First-principles data

crystal  space group  case  method  remark  result
WSi2  I4/mmm, tetragonal  P randomly substituted for Si, 5% of Si sites, equivalent to 3.2 per 100 total lattice sites  r2SCAN on PBEsol geometries  -  approximate relative contribution of tungsten to the PDOS at E_F 71 %; approximate relative contribution of silicon to the PDOS at E_F 26 %; approximate relative contribution of phosphorus to the PDOS at E_F 3 %
dissociation of OsOF3⁻ into OsOF2 and F⁻ in the gas phase  -  -  ωB97M-V//ωB97X-D3(BJ)  not checked against measurements  dissociation energy at 0 K 3.66 eV
amorphous Al2O3 with 7.2 OH per nm²  -  H2 adsorbed on a full inhibitor layer of hexamethyldisilazane (bound by SiMe3(NHSiMe3) + H* → SiC3H9* + SiC3H11N; 2.7 per nm²), 1.11 nm² cell, gas at 10 Pa  transition-state theory on ωB97M-V//r2SCAN+rVV10  r2SCAN+rVV10 missed its lab check on layers' densities and losses; one patch of a glass that a learned potential made; the slab has a lower form  log10 of the equilibrium fractional coverage by the intact molecule at 250 °C, ignoring reactions -8.0
(101) face of alpha-cristobalite SiO2 carrying 4.9 hydroxyls per square nanometre as single silanols  -  N atom (bonded to 2 C and Ga; accepting an H bond from O; one of 2 alike) of intact adsorbed Ga(NMe2)3, surface coverage 0.61 nm⁻²  r2SCAN on r2SCAN+rVV10 geometries  at best metastable, as a reacted form is lower  ground-state QTAIM charge of N -1.27 e; atoms-in-molecules (AIM) charge on N with the core vacancy present and its charge counted -1.19 e; ΔN_Bader of the adsorbate (core-hole state minus ground state, overestimates charge transfer) 0.13
amorphous HfO2/monolayer MoS2 stack  -  O atom (bonded to 5 Hf at 2.10 to 2.71 Å; 4.4 Å from the defect's centre; 4.7 Å into the amorphous HfO2 from the interface) at an O vacancy (charge +2; 2.1 Å into the amorphous HfO2 from the interface) in a stack  HSE06 ΔSCF on HSE06+D3(BJ) geometries  atoms' shifts narrowly missed their lab check; one small model of the interface  O 1s chemical shift relative to the same atom in the absence of the defect 0.42 eV
the aqueous cleavage of the Si-N bond of Si(NH2)3-NH2 (a cluster model of silicon nitride) by water (helped by H2PO4⁻)  -  3 further explicit waters, etchant at 1 mol/L, associative path  r2SCAN-D4/SMD//B3LYP-D4  this method missed its lab check; in ωB97M-V/SMD it lies below a neighboring minimum, so is no barrier from that side  Gibbs free energy change at 25 °C from the separated reactants to transition state 4 (H-transfer step) -7.0 kJ mol⁻¹; free energy at 25 °C of the 5th transition state, with 2 H transfers, taking the separated reactants as zero -25.5 kJ mol⁻¹
Y3Cu4Si4  Immm, orthorhombic  relaxed using the r2SCAN functional, a the shortest axis and c the longest  HSE06  -  average Fermi velocity 7.28 ×10⁵ m/s
bare TiN(100)  -  reaction Ru(EtCp)2 → C14H17Ru* + H* (by C-H scission, on the surface's metal atoms; Ru(EtCp)2 = bis(ethylcyclopentadienyl)ruthenium) at a full inhibitor layer of pivalic acid (bound by tBuCOOH → C5H9O2* + ½ H2; 3.9 per nm²), 1.78 nm² cell  rev-vdW-DF2//r2SCAN+rVV10  not checked against measurements; from a constrained structure, not a true saddle; the reference layer relaxed to a lower form  apparent activation energy relative to the separated reactants 2.76 eV; transition-state energy difference between the inhibited and uninhibited surfaces (inhibited − uninhibited, each at its best site) 2.27 eV
In-Ga-O in the amorphous phase (In:Ga at. ratio 1:1)  -  O atom (of those within 4 Å) whose 1s level changes most at an O vacancy (charge +2)  LAK ΔSCF on r2SCAN geometries  not checked against measurements; a learned potential made the glass; without the cell's charged background, about 0.2 eV higher per unit of positive charge; some sites include a lasting rearrangement of the glass  O 1s BE shift vs. the defect-free film's O mean (average of 16 sites) 0.31 eV; lowest O 1s core-level shift among 16 sites, relative to the mean O 1s binding energy of the defect-free film -0.83 eV; highest of 16 site-resolved oxygen 1s binding-energy shifts, with the oxygen mean in the defect-free film taken as zero 1.09 eV; chemical shift of the O 1s binding energy with respect to its average in the defect-free film, averaged over the 4 O atoms bound to 2 In and 1 Ga 0.28 eV; chemical shift of the O 1s binding energy with respect to its average in the defect-free film, averaged over the 6 O atoms bound to 1 In and 2 Ga 0.19 eV
MoOCl4 + SiH(CH3)3 → MoH(O)Cl3 + SiCl(CH3)3 (gas-phase ligand exchange)  -  -  ωB97X-D3(BJ)  -  ΔS_rxn at 298 K and 1 bar 16.5 J/(mol K); ZPE contribution to the enthalpy of reaction 0.8 kJ mol⁻¹
a-InGaZnO4 (cooling rate 3 K/ps)  -  O atom (neighbours Ga at 1.85 Å (which has 4 O), Ga at 1.88 Å (4 O), Ga at 1.89 Å (4 O)), defect-free, melt-quenched sample 5  HSE06 ΔSCF on r2SCAN geometries  not checked against measurements; a learned potential made the glass  ΔBE(O 1s) relative to the O mean in the defect-free film 0.60 eV
gas-phase dissociative electron attachment e⁻ + ZnMe(nBu) → ZnMe⁻ + nBu  -  -  CCSD(T)//ωB97X-D3(BJ)  not checked against measurements  thermochemical reaction threshold ΔE(0 K) 2.23 eV
hydroxylated m-HfO2(-111) (2.3 terminal OH nm⁻², 2.3 bridging OH nm⁻²)  -  reaction O-H* + SiCl4 → O-SiCl3* + HCl (first ligand exchange), in-plane supercell area 1.31 nm²  ωB97M-V//r2SCAN+rVV10  not checked against measurements  energy of the separated products relative to the separated reactants -1.38 eV; E_rxn with the gaseous product still adsorbed, relative to the separated reactants -1.65 eV; energy cost of desorbing the gaseous product from the surface 0.26 eV
amorphous In-Ga-Zn-O (In:Ga:Zn = 1:1:4)  -  O atom (bonded to 4 Zn; 3.38 Å from the defect) at an O vacancy (charge 0; the missing O was bonded to 1 Ga and 2 Zn; nearest metals Ga at 1.5 Å, Zn at 1.7 Å, Zn at 1.7 Å, Zn at 3.4 Å and Zn at 3.4 Å)  HSE06 on r2SCAN geometries  such values missed their lab check; a learned potential made the glass  ¹⁷O QCC (C_Q) -2.30 MHz
gas-phase ion-pair formation e⁻ + MoMeCl5 → MoMeCl4⁺ (rearranged) + Cl⁻ + e⁻  -  -  ωB97M-V//ωB97X-D3(BJ)  not checked against measurements; far from the other functionals  thermochemical reaction threshold ΔE(0 K) 5.46 eV
surface step BH2OC(CF3)(CHC(CF3)(O))* → BHOC(CF3)(CHC(CF3)(O))* + H* on the Rh(211) surface  -  -  harmonic transition-state theory on rev-vdW-DF2  this method missed its lab check on barriers  log10(k_f/s⁻¹) at 200 °C 11.6; log10(k_f/s⁻¹) at 300 °C 11.9; log10(k_f/s⁻¹) at 400 °C 12.2; log10 of the reverse rate coefficient in s⁻¹ per surface site at 300 °C, for unit coverages of the reacting species 7.8; base-10 logarithm of the reactive sticking coefficient at 300 °C 0.0
H-terminated Si(110) (apart from the reaction site)  -  band of the bend of SiH bonded to three Si (4 modes per cell) at the reacting site before the step SiH2Cl2(g) → SiH2Cl* + Cl* (at two bonded surface atoms (bare Si and bare Si)), 1.3 nm² per periodic cell  PBEsol  -  harmonic vibrational frequency (intensity-weighted average) 592 cm⁻¹
CaCu2Ge2  I4/mmm, tetragonal  structure optimized with r2SCAN  LAK  -  Sharvin conductance per unit area through the (001) plane 0.676 ×10¹⁵ S/m²; Sharvin conductance per unit area through the (100) plane 0.541 ×10¹⁵ S/m²; Sharvin conductance per unit area through the (110) plane 0.542 ×10¹⁵ S/m²; Sharvin conductance per unit area through the (101) plane 0.571 ×10¹⁵ S/m²; Sharvin conductance per unit area through the (111) plane 0.556 ×10¹⁵ S/m²
SiI3CH2CHCH2* → CH2CHCH2* + SiI3* on Si-terminated PtSi(011) (b < a < c)  -  -  harmonic transition-state theory on r2SCAN+rVV10//rev-vdW-DF2  the same calculation in rev-vdW-DF2 missed its lab check on barriers; a much lower path may exist; only an estimate, as no saddle converged  log10(k_f/s⁻¹) at 200 °C -2.8; log10(k_f/s⁻¹) at 300 °C 0.2; log10(k_f/s⁻¹) at 400 °C 2.3; base-10 logarithm of the reactive sticking coefficient at 300 °C -0.1
amorphous In-Zn oxide (In:Zn = 2:1)  -  O atom (of a hydroxyl; neighbours Zn at 1.98 Å (which has 4 O), Zn at 2.15 Å (5 O), In at 2.30 Å (5 O); H at 0.968 Å; 0.97 Å from the defect) at interstitial H (charge -1; as a hydroxyl; nearest metals Zn at 2.3 Å, Zn at 2.5 Å, In at 2.7 Å, In at 2.9 Å and In at 2.9 Å)  HSE06 on r2SCAN geometries  such values missed their lab check; a learned potential made the glass; it may ionize in a larger cell; metals trap two of the electrons, and in HSE06 such forms are almost never as stable as charge +1; includes a lasting rearrangement of the glass  ¹⁷O QCC (C_Q) -6.36 MHz; asymmetry parameter η of the electric field gradient tensor 0.34
the aqueous cleavage of the Si-Si bond of SiH(GeH3)2-SiH3 (a cluster model of SiGe) by HF2⁻  -  3 further explicit waters, etchant at 1 mol/L, an alternative to the lowest path found, direct path with no adduct  LC-ωPBE-D3(BJ)/SMD//B3LYP-D4  this method missed its lab check  ΔG‡ at 25 °C (maximum rise in G from the reactants or any prior minimum) 134.2 kJ mol⁻¹
regular Si-Si bond with added N near the interface of nitrided SiO2 on Si(001)  -  at a depth of 1.2 Å in the Si from interface 1  HISS  one site in one model; not checked against measurements  passivation reaction energy referenced to molecular N2 (E_F at Si mid-gap, negative = exothermic) -0.27 eV; reaction energy ΔE of defect + NH3 → passivated defect + 3/2 H2 (Fermi level at Si midgap, negative when exothermic) 0.96 eV
H3PO4-mediated Si–O bond cleavage of SiF3-OH in water  -  with 3 extra explicit water molecules and 1 M etchant, via an associative route  ωB97M-V/SMD//B3LYP-D4  this method missed its lab check  electronic energy of TS4 (Si–O bond cleavage) relative to the separated reactants -26.9 kJ mol⁻¹
gas-phase DEA reaction SiHBr2 + e⁻ → SiHBr + Br⁻  -  -  ωB97M-V//ωB97X-D3(BJ)  not checked against measurements  thermochemical reaction threshold ΔE(0 K) -0.76 eV